Simulation summary

Calculations on CB electrons in monoclinic GeSiS3 (space group P2_1/c, No. 14) with HSE06 + spin-orbit coupling yield a largest ratio of power factor to scattering time at 300 K of 3.1 ×10¹⁰ W/(m K² s), a largest ratio of power factor to scattering time at 600 K of 8.7 ×10¹⁰ W/(m K² s) and a largest ratio of power factor to scattering time at 900 K of 14 ×10¹⁰ W/(m K² s).
Calculations on rhombohedral Ag6MgF12 (space group R-3, No. 148) with DFT (r2SCAN) yield a mean vibrational wavenumber of the Ag sublattice of 120 1/cm, a mean vibrational wavenumber of the Mg sublattice of 329 1/cm and a mean vibrational wavenumber of the F sublattice of 226 1/cm.
With HSE06 + spin-orbit coupling, we obtain for holes in AgZnInF6 (space group P-31c) (remark: The holes are so heavy that they may hop rather than move in bands, which the calculation assumes) a Seebeck coefficient S at T = 300 K and doping concentration 1e+18 cm⁻³ of 792 μV/K, a Seebeck coefficient S at T = 300 K and doping concentration 1e+19 cm⁻³ of 594 μV/K, a Seebeck coefficient S at T = 300 K and doping concentration 1e+20 cm⁻³ of 395 μV/K and a Seebeck coefficient S at T = 300 K and doping concentration 1e+21 cm⁻³ of 196 μV/K.
With DFT (r2SCAN), we obtain for monoclinic Nb2V2C3 (space group C2/m, No. 12) a vibrational Helmholtz energy A_vib at 50 K of 76 meV per atom, a vibrational Helmholtz energy A_vib at 100 K of 75 meV per atom, a vibrational Helmholtz energy A_vib at 200 K of 68 meV per atom, a vibrational Helmholtz energy A_vib at 298 K of 55 meV per atom, a vibrational Helmholtz energy A_vib at 600 K of -20 meV per atom and a vibrational Helmholtz energy A_vib at 1000 K of -173 meV per atom.
With DFT (r2SCAN), we obtain for tetragonal SrMgAsF (space group P4/nmm, No. 129) an atomic volume of 20.8 Å3/atom.
Calculations on DyZn2 (space group Imma) with DFT (r2SCAN) yield a relative increase in electrical resistivity with temperature at 300 K of 0.35 % per K, an electrical resistivity at 77 K of 6.6 uOhm cm, a 8 nm wire resistivity at 300 K along the best of three axes of 37 uOhm cm, an electronic mean free path λ at T = 300 K weighted by contribution to the current of 4.8 nm, a Drude scattering time τ at 300 K of 8.0 fs and a κ_e (Wiedemann–Franz, 300 K) of 22 W m⁻¹ K⁻¹.
Calculations on CaTiF6 (space group R-3) with DFT (r2SCAN) yield a frequency of the highest polar LO mode of 703 1/cm.
Calculations on monoclinic Cu2HfTe3 (space group C2/m, No. 12) with r²SCAN + spin-orbit coupling (remark: The undoped crystal's own electrons and holes change the coefficient by 10 μV/K or more up to 10¹⁹ per cm³ at 300 K, up to 10¹⁹ at 600 K and up to 10²⁰ at 900 K, and the second set's often at heavier doping and lower temperature too. Those values, of which some even have their sign reversed, hang on the gap, and on giving electrons and holes the same relaxation time. r2SCAN usually makes a gap too narrow. HSE06 gives these bands a gap of 0.41 eV) yield an undoped electrical conductivity over relaxation time along the best-conducting direction at 300 K of 0.57 ×10¹⁸ per Ω m s, an undoped electrical conductivity over relaxation time along the best-conducting direction at 600 K of 3.7 ×10¹⁸ per Ω m s, an undoped electrical conductivity over relaxation time along the best-conducting direction at 900 K of 8.4 ×10¹⁸ per Ω m s, an undoped conductivity-to-relaxation-time ratio in the second most conductive principal direction at 300 K of 0.11 ×10¹⁸ per Ω m s, an undoped conductivity-to-relaxation-time ratio in the second most conductive principal direction at 600 K of 0.73 ×10¹⁸ per Ω m s and an undoped conductivity-to-relaxation-time ratio in the second most conductive principal direction at 900 K of 1.7 ×10¹⁸ per Ω m s.
With DFT (r2SCAN), we obtain for orthorhombic Na2PtSe2 (space group Cmc2_1, No. 36) a mean polar LO phonon energy of 20 meV.
Calculations on SrSbAsO6 (space group P312) with hybrid DFT (HSE06) yield an ion-clamped dielectric constant of 3.16, a RI of 1.78, an optical anisotropy Δn of 0.163, a sub-bandgap reflectance of 0.078 and an α_e of 12.1 Å³ per formula unit.
With r²SCAN + spin-orbit coupling, we obtain for electrons in LaY3(BO3)4 (space group R32) (remark: The electrons are so heavy that they may hop rather than move in bands, which the calculation assumes) a Seebeck coefficient S at T = 600 K and doping concentration 1e+18 cm⁻³ of -808 μV/K, a Seebeck coefficient S at T = 600 K and doping concentration 1e+19 cm⁻³ of -609 μV/K, a Seebeck coefficient S at T = 600 K and doping concentration 1e+20 cm⁻³ of -411 μV/K and a Seebeck coefficient S at T = 600 K and doping concentration 1e+21 cm⁻³ of -210 μV/K.
Calculations on GaCrS3 (space group C2/c) (at 600 K) with DFT (r2SCAN) yield a lattice thermal conductivity of 3.5 W m⁻¹ K⁻¹, a phonon thermal conductivity of the isotopically pure crystal of 3.5 W m⁻¹ K⁻¹, a lattice thermal conductivity including grain-boundary scattering (100 nm grains) of 2.0 W m⁻¹ K⁻¹, a thermal diffusivity of the lattice of 1.7 mm²/s, a heat capacity at constant volume (C_v) of 2.13 MJ/(m³ K) and a heat-capacity-weighted anharmonic phonon linewidth as a percentage of frequency of 4.9.